{"compound": "MoCo8", "space_group": "I4/mmm", "method": "r²SCAN", "net spin moment [μ_B/atom]": 1.47}
{"compound": "CuO2Br", "system": "(11-20) surface slab, thickness t ≈ 9 Å (ordered-cell indices), Ni substitution at the outermost Cu sites", "method": "HSE06", "net spin moment [μ_B/atom]": 0.37}
{"compound": "TiVO4", "space_group": "Pmma", "method": "HISS", "net spin moment [μ_B/atom]": 0.17}
{"compound": "SbVS4", "space_group": "C2/m", "method": "HSE03", "net spin moment [μ_B/atom]": 0.32}
{"compound": "FeCoSi", "space_group": "P-62m", "method": "HISS", "net spin moment [μ_B/atom]": 1.16}
{"compound": "TiCrIrZn", "space_group": "F-43m", "method": "HSE06", "net spin moment [μ_B/atom]": 0.75}
{"compound": "HfZrIrCo", "space_group": "F-43m", "method": "r²SCAN", "remark": "not the ground state", "net spin moment [μ_B/atom]": 0.44}
{"compound": "MnSnSe4", "space_group": "P-1", "method": "rVV10", "remark": "doubtful: it relaxed to a cell whose proportions differ from the given one's by over 8%", "net spin moment [μ_B/atom]": 0.46}
{"compound": "MnNi5Zn6(001) surface", "space_group": "Immm", "system": "slab thickness = 11.3 Å", "method": "r²SCAN", "net spin moment [μ_B/atom]": 0.31}
{"compound": "Cr2Pd6Ni(001) surface", "space_group": "Fmmm", "system": "slab thickness = 11.6 Å", "method": "PBEsol", "remark": "not the ground state", "net spin moment [μ_B/atom]": 0.60}
{"compound": "FeIr2(100) surface", "space_group": "C2/m", "system": "slab thickness = 9.3 Å", "method": "r²SCAN", "remark": "not the ground state", "net spin moment [μ_B/atom]": 1.21}
{"compound": "Cs2VF4(100) surface", "space_group": "I4/mmm", "system": "slab thickness = 6.3 Å", "method": "PBEsol", "remark": "not the ground state", "net spin moment [μ_B/atom]": 0.43}
{"compound": "MnCo3", "space_group": "R-3m", "system": "(0001) surface, 9.9 Å film", "method": "HSE06", "remark": "doubtful: the result may owe much to the strain of another method's geometry", "net spin moment [μ_B/atom]": 2.32}
{"compound": "OsHBr6", "space_group": "C2/m", "method": "mBEEF", "net spin moment [μ_B/atom]": 0.38}
{"compound": "Hf2Co6B", "system": "(111) surface slab, thickness t ≈ 9 Å (ordered-cell indices), Ni substitution at the outermost Co sites", "method": "r²SCAN", "net spin moment [μ_B/atom]": 0.20}
{"compound": "FePt5", "space_group": "P-62m", "system": "(10-10) surface, 8.2 Å film", "method": "PBEsol", "net spin moment [μ_B/atom]": 0.78}
{"compound": "Cr2Cu2SbS6", "space_group": "C2/m", "method": "LDA", "net spin moment [μ_B/atom]": 0.45}
{"compound": "Mg2MnI6", "space_group": "P-31m", "system": "2D sheet, N = 2 layers", "method": "rVV10", "net spin moment [μ_B/atom]": 0.56}
{"compound": "Y3TiO6", "space_group": "R3", "method": "HSE06", "net spin moment [μ_B/atom]": 0.10}
{"compound": "BaTaRhO6", "space_group": "P312", "method": "LDA", "net spin moment [μ_B/atom]": 0.22}
{"compound": "LiLa2ReO6(010) surface", "space_group": "P21/c", "system": "slab thickness = 11.3 Å", "method": "HSE06", "net spin moment [μ_B/atom]": 0.20}
{"compound": "Yb2CoNi3Si4", "space_group": "C222", "method": "AM05", "remark": "4f moments left out", "net spin moment [μ_B/atom]": 0.02}
{"compound": "Y6FeSn2(10-10) surface", "space_group": "P-62m", "system": "slab thickness = 13.9 Å", "method": "PBEsol", "net spin moment [μ_B/atom]": 0.03}
{"compound": "Mn2SeSO8", "space_group": "Amm2", "method": "PBEsol", "net spin moment [μ_B/atom]": 0.83}